Q: What does GGA-PBEsol give for LaPtZn in P63/mmc?
A: The directionally averaged bare plasma frequency is 4.987 eV, the Drude ħω_p (ab-plane component) is 5.149 eV, the unscreened plasma frequency along c is 4.647 eV, the directionally averaged resistivity–mean free path product is 11.85 10⁻¹⁶ Ω m², the resistivity–mean free path product in the basal plane is 11.22 10⁻¹⁶ Ω m² and the bulk resistivity × MFP, c direction is 13.32 10⁻¹⁶ Ω m².